A Si atom (bonded to 4 O at 1.60 to 1.75 Å; 2.5 Å from the defect's centre; 4.6 Å into the amorphous SiO2 from the interface at the Si face (0001) of 4H-SiC) at an O vacancy (charge +2; 5.4 Å into the amorphous SiO2 from the interface at the C face (000-1) of 4H-SiC) in a stack of nitrided SiO2 on the (0001) and (000-1) faces of 4H-SiC was studied in r²SCAN ΔSCF on HSE06 geometries (remark: atoms' shifts narrowly missed their lab check; one small model of the interface; not converged with the cell's size; the frozen core made Si's shifts 12% too large in test molecules), where its Si 2p core-level shift relative to the same atom in the defect-free structure equals 1.29 eV.

A Si atom (bonded to 1 O at 1.62 Å and 3 Si at 2.30 to 2.31 Å; bonded to the added O; 7.4 Å into the Si from the interface) at interstitial O (charge 0; 8.1 Å into the Si from the interface) in a stack of SiO2/Si(001) under 1.5% biaxial compressive strain was studied in PBEsol ΔSCF on HSE06 geometries (remark: atoms' shifts narrowly missed their lab check; one small model of the interface; the frozen core made Si's shifts 12% too large in test molecules), where its Si 2p core-level shift relative to the same atom in the defect-free structure equals 0.47 eV, its Si 2p binding-energy shift excluding final-state screening, vs. the same atom with no defect equals 0.20 eV and its final-state contribution to the Si 2p core-level shift relative to the same atom without the defect equals 0.27 eV.